crystal & space group & case & theory & result \\
\hline
orthorhombic As1 Ca2 Cd1 Sb1 (100) surface & Cmc2$_{1}$ & 8.8 Å film & HSE06 hybrid DFT & mean nearest-neighbour (NN) spacing 2.803 Å; distance between the top and bottom atomic planes of the slab 7.178 Å; minimum interatomic distance 2.679 Å \\
orthorhombic Al3 As5 B2 (100) surface & Imm2 & 7.4 Å film & HSE06 hybrid DFT & mean nearest-neighbour (NN) spacing 2.183 Å; distance between the top and bottom atomic planes of the slab 6.041 Å; minimum interatomic distance 2.034 Å \\
monoclinic Cu1 Ni3 Sb1 Sn2 (010) surface & Cm & 9.9 Å film & DFT (PBEsol) & mean nearest-neighbour (NN) spacing 2.493 Å; distance between the top and bottom atomic planes of the slab 8.345 Å; minimum interatomic distance 2.425 Å \\
rhombohedral Li1 O3 Ru1 (11$\bar{2}$0) surface & R$\bar{3}$c & 10.1 Å film & r2SCAN meta-GGA & mean nearest-neighbour (NN) spacing 1.841 Å; distance between the top and bottom atomic planes of the slab 10.02 Å; minimum interatomic distance 1.707 Å \\
TiIr4Al5 & P4/mmm & (110) surface, 6.2 Å film & r2SCAN meta-GGA & mean nearest-neighbour (NN) spacing 2.557 Å; distance between the top and bottom atomic planes of the slab 4.480 Å; minimum interatomic distance 2.490 Å \\
TaW2Mo & Imm2 & (010) surface, 6.7 Å film & r2SCAN meta-GGA & mean nearest-neighbour (NN) spacing 2.716 Å; distance between the top and bottom atomic planes of the slab 4.519 Å; minimum interatomic distance 2.689 Å \\
trigonal O6 Os2 Sr1 (10$\bar{1}$1) surface & P$\bar{3}$1m & 3.4 Å film & r2SCAN meta-GGA & mean nearest-neighbour (NN) spacing 1.888 Å; distance between the top and bottom atomic planes of the slab 2.097 Å; minimum interatomic distance 1.768 Å \\
tetragonal Mo1 O4 Ta1 (100) surface & I4$_{1}$md & 6.9 Å film & r2SCAN meta-GGA & mean nearest-neighbour (NN) spacing 1.919 Å; distance between the top and bottom atomic planes of the slab 6.884 Å; minimum interatomic distance 1.837 Å \\
monoclinic Fe1 P1 Te1 (001) surface & P2$_{1}$/c & 11.0 Å film & r2SCAN meta-GGA & mean nearest-neighbour (NN) spacing 2.285 Å; distance between the top and bottom atomic planes of the slab 9.674 Å; minimum interatomic distance 2.106 Å \\
orthorhombic Au3 Bi2 Mg8 (010) surface & Cmmm & 14.6 Å film & r2SCAN meta-GGA & mean nearest-neighbour (NN) spacing 2.772 Å; distance between the top and bottom atomic planes of the slab 14.23 Å; minimum interatomic distance 2.664 Å \\
trigonal Ge2 O6 Zr1 (11$\bar{2}$0) surface & P$\bar{3}$1m & 9.8 Å film & HSE06 hybrid DFT & mean nearest-neighbour (NN) spacing 1.863 Å; distance between the top and bottom atomic planes of the slab 9.177 Å; minimum interatomic distance 1.784 Å \\
Ag2 Cu1 Mg1 & - & (110) film, about 11 Å thick, with Au for the outermost Ag & DFT (PBEsol) & mean nearest-neighbour (NN) spacing 2.684 Å; thickness t measured between outermost atomic centres 9.244 Å; nearest-neighbour separation between a substitutional atom and the host film 2.664 Å \\
hexagonal Ba1 Pt1 Te1 (11$\bar{2}$0) surface & P6$_{3}$/mmc & 6.9 Å film & r2SCAN meta-GGA & mean nearest-neighbour (NN) spacing 2.854 Å; distance between the top and bottom atomic planes of the slab 4.957 Å; minimum interatomic distance 2.554 Å \\
monoclinic Al1 Au1 S2 (110) surface & P2/c & 12.6 Å film & HSE06 hybrid DFT & mean nearest-neighbour (NN) spacing 2.309 Å; distance between the top and bottom atomic planes of the slab 12.51 Å; minimum interatomic distance 2.158 Å \\
rhombohedral La2 Rh1 (11$\bar{2}$0) surface & R$\bar{3}$m & 4.2 Å film & r2SCAN meta-GGA & mean nearest-neighbour (NN) spacing 2.657 Å; distance between the top and bottom atomic planes of the slab 1.965 Å; minimum interatomic distance 2.657 Å \\
monoclinic In3 Se4 (110) surface & C2/m & 11.4 Å film & r2SCAN meta-GGA & mean nearest-neighbour (NN) spacing 2.667 Å; distance between the top and bottom atomic planes of the slab 10.52 Å; minimum interatomic distance 2.605 Å \\
tetragonal Ga3 Rh1 Sc4 (110) surface & P4/mmm & 11.6 Å film & r2SCAN meta-GGA & mean nearest-neighbour (NN) spacing 2.822 Å; distance between the top and bottom atomic planes of the slab 9.614 Å; minimum interatomic distance 2.591 Å \\
rhombohedral Co7 Ta6 (10$\bar{1}$1) surface & R$\bar{3}$m & 8.2 Å film & r2SCAN meta-GGA & mean nearest-neighbour (NN) spacing 2.452 Å; distance between the top and bottom atomic planes of the slab 7.500 Å; minimum interatomic distance 2.338 Å \\
trigonal C6 Fe1 N6 Sn2 & P$\bar{3}$ & sheet, 2 layers & r2SCAN+D3(BJ) & mean nearest-neighbour (NN) spacing 1.349 Å; thickness t measured between outermost atomic centres 11.34 Å; average spacing between neighboring layers 5.355 Å \\
rhombohedral Al3 Co4 Ni1 (11$\bar{2}$0) surface & R3m & 5.2 Å film & DFT (PBEsol) & mean nearest-neighbour (NN) spacing 2.350 Å; distance between the top and bottom atomic planes of the slab 4.503 Å; minimum interatomic distance 2.289 Å \\
TlF & Pmmn & (010) surface, 4.4 Å film & HSE06 hybrid DFT & mean nearest-neighbour (NN) spacing 2.401 Å; distance between the top and bottom atomic planes of the slab 2.918 Å; minimum interatomic distance 2.401 Å \\
LuVO3 & Pnma & (100) surface, 5.5 Å film & HSE06 hybrid DFT & mean nearest-neighbour (NN) spacing 1.964 Å; distance between the top and bottom atomic planes of the slab 4.557 Å; minimum interatomic distance 1.875 Å \\
rhombohedral Ir2 Pd1 Y4 (10$\bar{1}$1) surface & R$\bar{3}$m & 8.2 Å film & r2SCAN meta-GGA & mean nearest-neighbour (NN) spacing 2.777 Å; distance between the top and bottom atomic planes of the slab 7.158 Å; minimum interatomic distance 2.716 Å \\
Ir1 Rh4 & - & (110) film, about 8 Å thick ({210} on the underlying cubic axes), with Pt for the outermost Rh & DFT (PBEsol) & mean nearest-neighbour (NN) spacing 2.617 Å; thickness t measured between outermost atomic centres 7.443 Å; nearest-neighbour separation between a substitutional atom and the host film 2.613 Å \\